First-principles data

Task: estimate the PBEsol result for Ga$_6$AlBN$_4$As$_4$ (P1, No. 1) (+3% biaxial strain in the (001) plane).
Answer: energy relative to the unstrained cell 15.68 meV/atom and mean in-plane stress, positive in tension 5.320 GPa

Q: What does r2SCAN give for Ti$_4$MoGeSi$_2$ (Imm2, No. 44) (+2.4% biaxial strain in the (001) plane)?
A: The density of states within about 0.2 eV of the Fermi level is 0.579 states/eV per atom, the energy relative to the unstrained cell is 9.069 meV/atom and the mean in-plane stress, positive in tension is 3.859 GPa.

Task: estimate the rVV10 result for C$_8$H$_7$PO$_2$ (P2$_1$, No. 4).
Answer: volume 11 Å³ per atom

Task: estimate the r2SCAN result for NaAuO2 (Cmcm) (remark: doubtful: it includes the strain energy of another functional's geometry).
Answer: energy of formation -0.9 eV per atom

Q: What does PET-OMat-S (machine-learned potential) give for MnBeSe$_2$ (I$\bar{4}$2d, No. 122) (remark: not the ground state)?
A: The volume is 21 Å³ per atom.

Task: estimate the HSE06 result for HfTaTi$_2$O$_8$ (C2/m, No. 12) (+4.5% biaxial strain in the (001) plane, other dimensions held).
Answer: largest spin moment on one atom 0.484 μB

Q: What does PBEsol give for AgGaO2 (Pna21) (+1.8% shear strain between [001] and [010])?
A: The median energy of the optical transitions is 3.966 eV, the energy relative to the unstrained cell is 0.252 meV/atom and the shear stress is 0.340 GPa.

Q: What does HSE12 give for C$_5$N$_4$ (R3c, No. 161) (+3% biaxial strain in the (11-20) plane)?
A: The onset of strong absorption (10 per μm) is 8.407 eV, the reflectance at 589 nm is 5.576 %, the refractive index at 589 nm is 1.618, the extinction coefficient at 589 nm is 0.000, the refractive index at 193 nm is 1.846 and the extinction coefficient at 193 nm is 0.000.